Calculated properties

TbNi4Cd (F-43m) by r2SCAN (remark: 4f levels left out) => theoretical E_g 0.00 eV
In7AlAs8 (F-43m) by HSE06 => theoretical E_g 0.70 eV